Computed values

[LDA] Ni3Fe3Se8 [C2/m], -3% isotropic strain within the (001) plane: cell volume per atom = 15 Å^3/atom
[PBEsol] ordered Sn0.5Si0.5O2 [P-6m2]: calculated minimum vertical band gap = 2.649 eV
[HSE06@PBE] SnGeSiN4 [Pm]: calculated electronic band gap = 3.0 eV
[MACE-MPA-0 (machine-learned potential)] WZn3N4 [Pmc2_1]: modulus of rigidity (Hill average) = 38.48 GPa, E_VRH = 102.2 GPa, max. Γ phonon freq. (computed cell) = 840.6 cm^-1, energy difference ΔE with respect to the Pmn21 ordered configuration = 127.5 meV/atom, Voigt-Reuss-Hill Poisson ratio ν_VRH = 0.328, polycrystalline longitudinal sound velocity = 4.628 km s⁻¹
[LAK] NiAu2Fe [P4/mmm] (remark: not the ground state): magnetic moment per atom = 1.0 μB/atom
[LDA] ZrN [P63/mmc], -1.5% uniaxial strain along [11-20]: density of states within about 0.2 eV of the Fermi energy = 0.264 states/eV per atom, strain energy per atom = 3.885 meV/atom, axial stress under uniaxial loading (tensile positive) = -7.032 GPa
[r2SCAN+rVV10] As [Imma], under 2 GPa: density of states within about 0.4 eV of the Fermi energy = 0.120 states/eV per atom
[rev-vdW-DF2] ordered PtS0.5Se0.5Te [Pm]: shortest S nearest-neighbour distance = 2.488 Å, distance from sulfur to the furthest atom in its first coordination sphere = 2.512 Å
[PET-OMat-S+D3(BJ) (machine-learned potential)] Bi4Sb2Te9, sheet, -0.5% biaxial strain in its plane: strain energy per atom = 0.329 meV/atom, mean normal membrane stress (tension positive) = -0.322 N/m
[PBE] VCaSrO4 [I4mm]: magnetic moment per atom = 0.1 μB/atom
[PET-OMat-S (machine-learned potential)] Sn2ScTaO6 [P4/mmm]: cell volume per atom = 14 Å^3/atom
[PBE] Co2CaCO [Fmmm], under 8 GPa: cell volume per atom = 13 Å^3/atom